DFT results

r2SCAN gives monoclinic Al8CdMn3Si (Cm) (middle dopant pair) (remark: doubtful: the moment doesn't fit the electron count, so bands are partly filled on this k-mesh) a computed gap between filled and empty levels of 0.000 eV.
rVV10 gives Te incorporated on the Cl sublattice (Te_Cl) in rhombohedral yttrium oxide chloride (site fraction 1/8) a computed widest gap near the Fermi level of 2.193 eV and a computed gap between filled and empty levels of 0.000 eV.
HSE06 gives S incorporated on the Br sublattice (S_Br) (2-fold site) in orthorhombic Br3CdIn (Pnma) (site fraction 1/24) a substitution energy of 1.41 eV.
HSE06 predicts that Ir2CoAl (P3m1) has a computed band gap of 0.00 eV.
r2SCAN predicts that the (100) facet of tetragonal Au2InLu2 (P4/mbm) (11.6 Å thick film) has a computed band gap of 0.00 eV.
PBEsol predicts that trigonal BaPtSr (P3m1) has a computed band gap of 0.00 eV.
r2SCAN gives Ca incorporated on the Sr sublattice (Ca_Sr) (next to 4 Rh and 4 Si) in tetragonal GeRh2SiSr2 (P4mm) (site fraction 1/8) a density of states within about 0.4 eV of the Fermi level of 0.480 states/eV per atom.
rev-vdW-DF2 predicts that a 2D sheet of rhombohedral CrS8Sb3 (R-3m) (2 ML) has a work function of 5.57 eV.
HISS+SOC predicts that the (001) facet of monoclinic AsSn3Te2 (C2/m) (19.7 Å thick film) has a work function of 4.84 eV.
r2SCAN gives a neutral Mg-on-In antisite defect (Mg_In) in rhombohedral InMg2N (R-3m) (28-atom simulation cell) a mean outward shift of the defect site's first shell of neighbours of -0.021 Å and a largest shift of a host atom of 0.105 Å.
MACE-MPA-0 (machine-learned potential) gives the (11-20) facet of rhombohedral As2CrLa (R-3m) (6.0 Å thick film) a surface energy of 0.95 J/m2.
PBEsol predicts that the (110) facet of tetragonal FeNiSn2V2 (I-42d) (4.1 Å thick film) has a surface energy of 1.88 J/m2.